{"formula": "thermal ALD of CuAl2 on Al-terminated θ-CuAl2(001) from [CuI]3, then Al(CH3)3, then H2", "case": "doses: 10 Pa for 2 s then 100 Pa for 10 s then 100 Pa for 10 s, with 5 s purges", "xc": "a mean-field microkinetic model on optB88-vdW//rev-vdW-DF2 (worse than guessing on published processes)", "remark": "this model missed its lab check; growth from the precursor alone may be false; saturation is unsure, as dense layers rebuild the surface; unlimited, CVD-like growth from an endless supply of gas, off the film's composition, with solid C favoured; the co-reactant alone keeps depositing its own metal", "net Al growth per cycle at 400 °C [atoms/nm²]": 2.2, "net Cu growth per cycle at 400 °C [atoms/nm²]": 0.67}
{"formula": "three-step RuO₄/Al(N(CH₃)₂)3/H₂ thermal ALD process for RuAl on Al-terminated RuAl(100)", "case": "doses: 10 Pa for 2 s then 100 Pa for 10 s then 100 Pa for 10 s, with 5 s purges", "xc": "a mean-field microkinetic model on RPBE//rev-vdW-DF2 (worse than guessing on published processes)", "remark": "this model missed its lab check; saturation is unsure, as dense layers rebuild the surface; no growth of RuAl, with solid Al2O3 favoured; that may be false, as this functional puts deposition too far uphill", "net Al growth per cycle at 100 °C [atoms/nm²]": 0.00, "net Ru growth per cycle at 100 °C [atoms/nm²]": 0.00}
{"formula": "thermal ALD of Al3Ta on Al-terminated Al3Ta(110) from TaF5, then Al(CH3CH(CH2)CH3)3", "case": "doses: 10 Pa for 2 s then 100 Pa for 10 s, with 5 s purges", "xc": "a mean-field microkinetic model on rev-vdW-DF2 (worse than guessing on published processes)", "remark": "this model missed its lab check; the cycles deposit an excess of the co-reactant's metal, off the film's composition; the amount may depend on the film's assumed reach; the co-reactant alone keeps depositing its own metal; the outcome rests on a by-product's vapour pressure, which is very unsure", "net Al growth per cycle at 400 °C [atoms/nm²]": 7e+06, "net Ta growth per cycle at 400 °C [atoms/nm²]": 9.3}
{"formula": "thermal ALD of Al3Ti on Al-terminated Al3Ti(110) from TiI4, then Al(CH3)3", "case": "doses: 10 Pa for 2 s then 100 Pa for 10 s, with 5 s purges", "xc": "a mean-field microkinetic model on rev-vdW-DF2 (worse than guessing on published processes)", "remark": "this model missed its lab check; saturation is unsure, as dense layers rebuild the surface; the cycles deposit an excess of the co-reactant's metal, with solid C favoured; the co-reactant alone keeps depositing its own metal", "net Al growth per cycle at 400 °C [atoms/nm²]": 2.4, "net Ti growth per cycle at 400 °C [atoms/nm²]": 0.00}
{"formula": "thermal ALD of NiAl on Al/Ni-terminated NiAl(110) from NiCp(NO), then AlI3, then H2", "case": "doses: 10 Pa for 2 s then 100 Pa for 10 s then 100 Pa for 10 s, with 5 s purges", "xc": "a mean-field microkinetic model on rev-vdW-DF2 (worse than guessing on published processes)", "remark": "this model missed its lab check; the model has no sink for the precursor's carbon, so any that stays limits growth; saturation is unsure, as dense layers rebuild the surface; no growth of NiAl, with solid Al2O3 favoured; that may be false, as this functional puts deposition too far uphill; not yet steady", "net Al growth per cycle at 300 °C [atoms/nm²]": 0.020, "net Ni growth per cycle at 300 °C [atoms/nm²]": 0.020}
{"formula": "thermal ALD of RhAl on Al/Rh-terminated RhAl(110) from Rh(Me-amd)(CO)2, then Al(CH3)3, then H2", "case": "doses: 10 Pa for 2 s then 100 Pa for 10 s then 100 Pa for 10 s, with 5 s purges, Me-amd: N,N'-dimethylacetamidinate", "xc": "a mean-field microkinetic model on rev-vdW-DF2 (worse than guessing on published processes)", "remark": "this model missed its lab check; growth from the precursor alone may be false; the precursor already loosens a ligand as it lands; the model has no sink for the precursor's carbon, so any that stays limits growth; by-products leave only because the model's crowding weakens their binding; unlimited, CVD-like growth from an endless supply of gas, off the film's composition, with solid C favoured", "net Al growth per cycle at 100 °C [atoms/nm²]": 0.00, "net Rh growth per cycle at 100 °C [atoms/nm²]": 2.0, "net Al growth per cycle at 200 °C [atoms/nm²]": 0.12, "net Rh growth per cycle at 200 °C [atoms/nm²]": 580, "net Al growth per cycle at 300 °C [atoms/nm²]": 31, "net Rh growth per cycle at 300 °C [atoms/nm²]": 20000}
{"formula": "thermal ALD of TiAl on Al-terminated γ-TiAl(110) from Ti(N(CH3)2)2Cl2, then AlH(CH3)2", "case": "doses: 10 Pa for 2 s then 100 Pa for 10 s, with 5 s purges", "xc": "a mean-field microkinetic model on rev-vdW-DF2 (worse than guessing on published processes)", "remark": "this model missed its lab check; growth from the precursor alone may be false; the model has no sink for the precursor's carbon, so any that stays limits growth; some by-products' volatility is assumed; saturation is unsure, as dense layers rebuild the surface; self-limited growth, off the film's composition, with solid TiC favoured", "net Al growth per cycle at 200 °C [atoms/nm²]": 3.0, "net Ti growth per cycle at 200 °C [atoms/nm²]": 1.1}
{"formula": "thermal ALD of IrAl on Al/Ir-terminated IrAl(110) from IrCp(CO)2, then Al(CH3)3, then H2", "case": "doses: 10 Pa for 2 s then 100 Pa for 10 s then 100 Pa for 10 s, with 5 s purges", "xc": "a mean-field microkinetic model on r2SCAN+rVV10//rev-vdW-DF2 (worse than guessing on published processes)", "remark": "this model missed its lab check; the model has no sink for the precursor's carbon, so any that stays limits growth; no growth of IrAl, with solid Al2O3 favoured; that may be false, as this functional puts deposition too far uphill", "net Al growth per cycle at 100 °C [atoms/nm²]": 0.00, "net Ir growth per cycle at 100 °C [atoms/nm²]": 0.00}
{"formula": "thermal ALD of CoAl on Al/Co-terminated CoAl(110) from Co(Me-amd)2, then Al(CH3)3, then H2", "case": "doses: 10 Pa for 2 s then 100 Pa for 10 s then 100 Pa for 10 s, with 5 s purges, Me-amd: N,N'-dimethylacetamidinate", "xc": "a mean-field microkinetic model on optB88-vdW//rev-vdW-DF2 (worse than guessing on published processes)", "remark": "this model missed its lab check; the model has no sink for the precursor's carbon, so any that stays limits growth; growth, off the film's composition; the co-reactant alone keeps depositing its own metal", "net Al growth per cycle at 400 °C [atoms/nm²]": 18, "net Co growth per cycle at 400 °C [atoms/nm²]": 5.8}